We ran r2SCAN on Au6In (R-3) and found that its Vzz(Au) is -5.88 ×10²¹ V/m², its ηQ(Au) is 0.86, its Au NQCC (absolute value) is 77.7 MHz and its highest zero-field quadrupole resonance frequency of the Au nuclei is 43.4 MHz.
When BaMnC (P4/nmm) is calculated with r2SCAN+rVV10, the Vzz(Ba) is -19.9 ×10²¹ V/m², the ηQ(Ba) is 0.00, the Ba NQCC (absolute value) is 114 MHz, the highest zero-field quadrupole resonance frequency of the Ba nuclei is 56.8 MHz, the Vzz(Mn) is 5.32 ×10²¹ V/m² and the ηQ(Mn) is 0.00.